compound, case, functional, remark, result
wurtzite aluminum nitride, "Hf_{Al}-Be_{Al} pair, charge 0, atom: Be with 4 N at 1.79 to 1.91 Å, part of the defect", PBEsol ΔSCF on r2SCAN geometries, "such values missed their lab check, which had only other elements", Be 1s XPS chemical shift vs. Be on the Al site (q = -1) 0.61 eV
alpha-beryllium oxide, "Li_{Be}, charge -1, atom: Be with 4 O at 1.58 to 1.67 Å, 2.7 Å from the defect", HSE06 ΔSCF on r2SCAN geometries, "such values missed their lab check, which had only other elements", "E_B(Be 1s) − E_B(Be 1s, perfect crystal) -0.82 eV"
wurtzite gallium nitride, "Be_{i}-Cd_{Ga} pair, charge +1, atom: Be with 3 N at 1.60 to 1.67 Å and 5 Ga at 2.22 to 2.55 Å, part of the defect", r2SCAN ΔSCF, "such values missed their lab check, which had only other elements", Be 1s XPS chemical shift vs. Be on the Ga site (q = -1) 1.96 eV
h-boron nitride, "N_{B}-Be_{B} pair, at the measured lattice, charge +1, atom: Be with 3 N at 1.52 to 1.62 Å, part of the defect", r2SCAN ΔSCF, "such values missed their lab check, which had only other elements", Be 1s XPS chemical shift vs. Be on the B site (q = -1) 2.78 eV
CuAu-type GaInAs2, "V_{As}-Be_{Ga} pair, In and Ga in alternate (001) planes (the real alloy is mostly random), charge 0, atom: Be with 3 As at 2.21 to 2.23 Å, part of the defect", PBEsol ΔSCF on r2SCAN geometries, "such values missed their lab check, which had only other elements; one k-point can split like atoms by about 0.3 eV", Be 1s XPS chemical shift vs. Be on the Ga site (q = -1) 0.49 eV